First-principles data

r²SCAN+rVV10 run on a-SiO2 with 4.1 OH/nm², etch step (*O)Si(OH)3 + H2O(g) → *OH + Si(OH)4(g) (H2O breaking the last Si-O back bond, with a neighbouring group of the surface as the proton's relay; once the site has reacted with 1 H2O), four-coordinate silicon site, initial bond distances to oxygen 1.61, 1.62, 1.63 and 1.64 Å, 1.45 nm² cell (remark: this method missed its lab check on barriers; a higher saddle may lie on the way; one patch of a glass that a learned potential made; one site of one small amorphous model; the surface is metastable, as it has a lower form) finished: activation energy E_a, referenced to the adsorbed state = 1.38 eV, overall barrier height with desorption, max(E_j − E_i) for state j after state i = 1.63 eV